Calculated properties

3C-SiC(001) with a NbB2 overlayer | r2SCAN with HSE06 band edges (remark: this method failed its lab check) | electron injection barrier: 0.49 eV | hole injection barrier: 1.73 eV
Mg2La on ZnO(0001) | r2SCAN with HSE06 band edges (remark: this method failed its lab check) | electron injection barrier: 0.12 eV | hole injection barrier: 2.38 eV